Calculated properties

formula, space group, case, functional, remark, result
the reaction Ru(CH3)Cp(CO)2* → Ru(CH2)Cp(CO)2* + H* on Ru(0001) precovered with 1.9 (Cp) per nm², -, 1.59 nm² cell, RPBE//rev-vdW-DF2, -, energy of the transition state relative to the gas-phase reactant 0.73 eV
C2H5 adsorbed on CO-precovered Ir(111) with 7.8 CO per nm², -, supercell area of 1.03 nm², optB88-vdW//rev-vdW-DF2, "the same calculation in rev-vdW-DF2 missed its lab check on clean surfaces; the layer rearranges into a higher form than its reference, and a lower one may exist", formation energy (against CH4(g) and H2(g)) 1.28 eV; change in adsorption energy from the clean surface (positive if weaker) 0.53 eV
TiSi2, "Cmcm, #63", "bismuth-on-silicon substitution (BiSi), lowest-energy inequivalent site, rich limits bounded by the elemental phases or spontaneous vacancy formation, competing compounds not considered", optB86b-vdW on r2SCAN geometries, not checked against measurements, "solution energy (Ti-rich, Bi from bulk Bi) 2.01 eV; solution energy (Si-rich, Bi from bulk Bi) 2.86 eV"
neutral aqueous hydrolysis of SiF3–N(CH3)2 (a cluster mimicking SiCN) at the Si–N bond, -, "pure water, 3 explicit water molecules added, via the associative pathway", PBE0-D3(BJ)/SMD//B3LYP-D4, this method missed its lab check, Gibbs energy of the product complex relative to the separated reactants (25 °C) -99.1 kJ/mol
otherwise H-covered C(001)-2×1 (diamond), -, "reaction C2H4(g) → C2H4* (addition to dangling bonds; one C atom bonds to each site) at the two atoms of one dimer (bare C and bare C), 1.01 nm² supercell", HSE06-D3(BJ)//r2SCAN+rVV10, r2SCAN+rVV10 missed its lab check on barriers, activation barrier (from the adsorbed state) 1.65 eV; transition-state energy (relative to the separated reactants) 1.42 eV; reverse barrier 4.82 eV; overall barrier (largest rise from any state to a later one) 1.65 eV
monoclinic ZrO2, "P2_1/c, #14", "strontium-on-zirconium substitution (SrZr), spin state with total moment 1 μB for defect charge -1 and 0 μB for defect charge -2", HSE06, one charge is never the lowest (negative U); from an extrapolated curve; such values missed their lab check, "relaxation energy (charge -1, from the geometry of charge -2) 1.29 eV; Huang Rhys factor (charge -1, from the geometry of charge -2) 33"
c-In2O3, -, "barium-on-indium substitution (BaIn), -1 charge state, on the S6 indium site", HSE06 (partly with r2SCAN force constants) + T-matrix, "not checked against measurements; the defect's scattering is probably a little low; a charged defect's resonance can depend on the cell's size; rough, as an atom is too loosely held to be harmonic", "lowest resonant phonon-scattering frequency (sharp or broad, from the scattering phase shifts) 0.96 THz"
clean (110) surface of tungsten, -, "surface W atom (bonded to 10 W, and to Cl of the adsorbate; level with the adsorbate-free surface's top heavy atom; one of 6 alike) beside the adsorbed product of the step TiCl2* → TiCl* + Cl* (earlier: TiCl4 dissociates at its bond to Cl, then the fragment gives Cl to the face), areal coverage of 0.88 per square nanometer", r2SCAN on r2SCAN+rVV10 geometries, the product may have lower forms, "Bader charge of W (ground state) 0.15 e; Bader charge of W (with the core hole, counting its charge) -0.42 e; range of the initial-state W 4f7/2 shifts over the like atoms (highest less lowest) 0.06 eV"
reaction in which H2O2 keeps its own O–O bond while splitting the Sc–O bond of Sc(OH)2(H2O)–OSi(OH)3 (a cluster model of scandium silicate) in water, -, "plus 3 explicit H2O, etchant conc. 1 M, route beginning with attachment of the incoming group to the metal", B3LYP-D4/C-PCM, "this method missed its lab check; the metal has fewer neighbors than in many solids, so may react far more easily than its film; the metal may hold too few waters; ωB97M-V's barriers on metals are below measured ones; forms with a further bridge, which can be much lower, were left out", Gibbs energy rise at 25 °C (between the two points that set ωB97M-V's barrier) 46.7 kJ/mol
HfZrO4, Pc, "La on Zr's site next to interstitial H, polar orthorhombic phase, Hf and Zr in alternate (001) planes, charge +1, spin 1/2, about C1 symmetry, nucleus: O with 1 O at 2.07 Å, 2 Hf at 2.19 to 2.34 Å and 2 Zr at 2.22 to 2.26 Å, 2.07 Å from the atom with the most spin", HSE06, "a lower, rearranged state exists", principal ¹⁷O hyperfine value (smallest in size) -7.69 MHz; principal ¹⁷O hyperfine value (middle in size) -8.21 MHz; principal ¹⁷O hyperfine value (largest in size) -207 MHz; core-polarization part of the isotropic ¹⁷O hyperfine coupling 56.8 MHz
AlOs, "Pm-3m, #221", "cobalt-on-osmium substitution (CoOs), Δμ_i ≤ 0 and vacancy E_f ≥ 0 as the only bounds on the rich limits, no limits from other compounds", optB86b-vdW on r2SCAN geometries, not checked against measurements, "solution energy (Os-rich, Co from bulk Co) -0.27 eV; solution energy (Al-rich, Co from bulk Co) -1.01 eV"
alpha-quartz GeO2, "P3_121, #152", interstitial potassium (K_i), HSE06, a lower state may be missing; a further charge may be stable; this method missed its lab check, highest stable charge 1 e; lowest stable charge 0.00 e
H-covered Si(100)-p(2×1) with all dimers doubly occupied (one H per dimer Si), -, "V atom (in C6H14O3V; bonded to 3 O, and to Si of the surface) of the adsorbed product of the step Si-H* + VO(OiPr)3 → Si-VO(OiPr)2* + iPrOH, areal coverage of 0.85 per square nanometer", r2SCAN+rVV10, the product may have lower forms, shortest bond length V-O 1.59 Å; longest bond length V-O 1.75 Å; bond length V-Si (to the surface) 2.49 Å; height above the adsorbate-free surface's top heavy atom 2.5 Å
TiC, Fm-3m, "interstitial F, most stable site, F takes a site of C and pushes that atom out, F next to 6 Ti and 1 C, host C displaced off the lattice sites, F taken from F2 gas", r2SCAN, not checked against measurements, solution energy (without zero-point energy) -0.91 eV; solution energy (with zero-point energy) -0.88 eV
4H-SiC, -, "boron-on-carbon substitution complexed with a boron-on-silicon substitution (BC–BSi), 4H polytype, charge 0, Cs symmetry, atom: the defect's B nearest to C, with 3 C as neighbours", r2SCAN, -, "on-site force constant (stiffest axis, with all other atoms held) 22.3 eV/Å²; on-site force constant (middle axis, with all other atoms held) 21.4 eV/Å²; on-site force constant (softest axis, with all other atoms held) 13.7 eV/Å²"
α-cristobalite SiO2(101) with a single-silanol density of 4.9 nm⁻², -, "reaction O-H* + ZrCp(NMe2)3 → O-Zr(NMe2)3* + CpH (first ligand exchange), cell area 1.63 nm²", HSE06-D3(BJ)//r2SCAN+rVV10, not checked against measurements, "adsorption energy before reaction (negative if bound) -1.14 eV; reaction energy (from the separated reactants to the separated products, at the best site found) -1.02 eV"
aqueous cleavage of the Si-Si bond of Si(OH)3-SiH2CH3 (a cluster model of carbon-doped silicon) by HF, -, "associative pathway, 3 additional explicit waters, etchant concentration 1 mol/L", DLPNO-CCSD(T)/CBS//B3LYP-D4 plus ωB97M-V/SMD solvation, this method missed its lab check; the change with temperature is unreliable, "log10 of the Eyring rate per bond in s⁻¹ (80 °C, 1 mol/L of etchant) -5.3"
a-In-Zn-O (cation ratio In:Zn = 2:1), -, "O atom (bonded to 3 In and 1 Zn; 2.82 Å from the defect) at an O vacancy holding two H (charge 0; as two H on metals; the missing O was bonded to 4 In; nearest metals In at 1.7 Å, In at 2.4 Å, In at 2.4 Å, In at 2.8 Å and Zn at 3.7 Å)", LAK on r2SCAN geometries, "such values missed their lab check; a learned potential made the glass; includes a lasting rearrangement of the glass; the sign means little, as η is near 1", quadrupole coupling C_Q of ¹⁷O 2.16 MHz
Al(CH3CH(CH2)CH3)3 adsorbed on Al/Ni-terminated NiAl(110) precovered with 3.0 (EtCp) per nm², -, supercell area of 1.64 nm², r2SCAN+rVV10//rev-vdW-DF2, the same calculation in rev-vdW-DF2 missed its lab check on clean surfaces, adsorption energy (negative if bound) -0.96 eV
third TS in the Si-Ge bond-breaking reaction between HF2⁻(aq) and the SiGe model cluster SiH2(GeH3)-GeH3, -, "no further explicit waters, etchant at 1 mol/L, associative path; at this point: H transfer", ωB97M-V/SMD//B3LYP-D4, -, Si-Ge Wiberg bond order (bond to the leaving group) 0.03; intrinsic atomic orbital charge on the central Si 0.92 e; intrinsic atomic orbital charge on the leaving Ge -0.02 e
V at the Σ5 (310)[001] symmetric tilt grain boundary in fcc Cu, -, "substituting for Cu 1.6 Å from the boundary plane, one solute atom per 0.81 nm²", r2SCAN, this method missed its lab check, segregation energy from a substitutional site in bulk Cu (negative if bound) -0.13 eV
α-Al2O3, "R-3c, #167", "gallium-on-aluminum substitution complexed with a zirconium-on-aluminum substitution (GaAl–ZrAl), charge 0, spin 1/2, about C1 symmetry, nucleus: O with 2 Al at 1.82 to 1.86 Å, 1 Ga at 2.07 Å and 1 Zr at 2.19 Å, 2.19 Å from the atom with the most spin", r2SCAN on HSE06 geometries, this charge is never the stable one; in a test radical the isotropic part was over 25% off the all-electron value, isotropic ¹⁷O hyperfine coupling a -12.3 MHz; axial ¹⁷O hyperfine coupling b (A∥ = a + 2b) -3.73 MHz
"Ca+Ge co-substituted rocksalt AlN (cation-site fractions: 16.7% Ca, 16.7% Ge)", -, "zero stress, one Al32Ca8Ge8N48 special quasirandom structure (SQS)", r2SCAN+rVV10, -, effective coordination number of Al 5.3; mean bond length of Al 2.040 Å; effective coordination number of Ge 4.6; mean bond length of Ge 1.959 Å; effective coordination number of Ca 5.8; mean bond length of Ca 2.287 Å
ZrSSe (Se-Zr-S from the top) on SnS2 in the AbC AbC stacking, -, "stacking order: bottom → top, anions: uppercase, in-plane lattices: strained to match", r2SCAN+rVV10, not checked against measurements, interlayer spacing between the facing atomic planes 3.011 Å; electrostatic potential step (vacuum above minus below) -15.1 mV; interlayer shear mode of rigid layers 18.4 cm-1; interlayer breathing mode of rigid layers 33.7 cm-1; electron transfer from the lower layer to the upper -1.29 ×10¹² cm⁻²
nickel substituting for molybdenum next to one hydrogen adatom in free-standing monolayer 2H-MoS2, -, -, r2SCAN+rVV10, -, most stable charge with Fermi level in mid gap 0.00 e
reaction Rh(hfac)(CO)2* → Rh(hfac)(CO)* + CO* on Rh(111) precovered with 10.2 Si per nm², -, "1.57 nm² cell, hfac: hexafluoroacetylacetonate", optB88-vdW//rev-vdW-DF2, "the same calculation in rev-vdW-DF2 missed its lab check on clean surfaces' barriers; the surface itself rearranges; the barrier may be too high, as the path starts above the reactants' lowest state", activation barrier from the adsorbed reactant 1.24 eV
RhSi, "Pnma, #62", "germanium diffusing by the vacancy mechanism, Si sublattice, paired with V_Si, lattice parameters b < a < c", PBEsol on r2SCAN geometries, not checked against measurements, solute-vacancy binding energy (positive if they attract) 0.10 eV
amorphous InGaZnO_x (In/Ga/Zn molar ratio 1/3/2), -, "O atom (bonded to 1 In, 1 Ga and 1 Zn; to 1 In, 1 Ga and 2 Zn without the defect; 3.40 Å from the defect) at interstitial H (charge -1; as a hydroxyl; nearest metals Ga at 2.5 Å, Zn at 2.5 Å, Zn at 2.6 Å, Ga at 2.7 Å and In at 2.9 Å)", r2SCAN, "such values missed their lab check; a learned potential made the glass; metals trap two of the electrons, and in HSE06 such forms are almost never as stable as charge +1; includes a lasting rearrangement of the glass", quadrupole coupling C_Q of ¹⁷O -4.24 MHz; field-gradient asymmetry η 0.79
"substitutional S on the site of a threefold N with two Al and one Ga neighbours, near the SiO2/polar Al0.25Ga0.75N interface", -, "1.0 Å from the SiO2/N-face Al0.25Ga0.75N(000-1) interface (interface 2), on the Al0.25Ga0.75N side", HSE06, one site in one model, "net spin moment (charge state +1) 1 μB; length of the S atom's shortest bond, to Al (charge state +1) 2.248 Å; intrinsic atomic orbital (IAO) charge of the S atom (charge state +1) -0.02 e; largest Hirshfeld spin of one atom, on S (charge state +1) 0.43 μB"
beta-Ga2O3, C2/m, "Mn on Ga's site, octahedral Ga site, charge +1, 3 unpaired electrons, no free-carrier scattering, averaged over directions", HSE06 (partly with r2SCAN force constants) + T-matrix and Boltzmann transport, the same calculation in r2SCAN missed its lab check on dopants that give free carriers; the defect's scattering is probably a little low; leaves out scattering by the defect's spin or reorientation, lattice thermal conductivity at 300 K (1e17 defects/cm³) 16.2 W/(m K); lattice thermal conductivity at 300 K (1e18 defects/cm³) 16.2 W/(m K); lattice thermal conductivity at 300 K (1e19 defects/cm³) 16.2 W/(m K); lattice thermal conductivity at 300 K (1e20 defects/cm³) 15.5 W/(m K); lattice thermal conductivity at 300 K (1e21 defects/cm³) 12.1 W/(m K)
diamond-cubic Ge, Fd-3m, "Al on Ge's site next to S on Ge's site, in its lowest form at each charge", HSE06, -, transition level above the valence band top at a hydrostatic volume change of -1.5% (0/-1) 0.624 eV; transition level above the valence band top at a hydrostatic volume change of +1.5% (0/-1) 0.646 eV; transition level above the valence band top at -2% biaxial strain in the (001) plane in the most favourable orientation (0/-1) 0.468 eV; transition level above the valence band top at -1% strain under uniaxial stress along [110] in the most favourable orientation (0/-1) 0.543 eV; transition level above the valence band top at +1% strain under uniaxial stress along [110] in the most favourable orientation (0/-1) 0.570 eV
"hydroxylated hexagonal La2O3(0001), with 10.0 OH per nm²", -, "O atom (bonded to Mo, and to La of the surface) of intact adsorbed MoO2Cl2, coverage 0.83 per nm²", r2SCAN ΔSCF on r2SCAN+rVV10 geometries, "its lab check passed, but had no case like this; one of several forms of this termination; the surface is metastable, as it has a lower form; partly dissociated, with a bond stretched by over 18%; the substrate's O line converged slowly; a bond of the surface opens", initial-state part of the O 1s shift (relative to the substrate's own line) 2.05 eV